PET-MAD-S 1.6 (machine-learned potential) predicts that the cesium rubidium scandium fluoride Cs2RbScF6 (space group Fm-3m) has an average volume per atom of 20.4 Å3/atom.
PET-OMat-S (machine-learned potential) gives ZrNb3Ru (space group R3m) an average volume per atom of 17.9 Å3/atom.